DFT results

| crystal | symmetry | system | functional | calculated lowest direct bandgap [eV] |
|---|---|---|---|---|
| Si2GeSn | P3m1, No. 156 | -1.5% (0001) biaxial strain | HSE | 0.307 |
| Sn2Ge3SiN8 | C2/m, No. 12 | uniaxial [100] strain of +1.6%, laterally clamped | HSE06@PBE | 2.046 |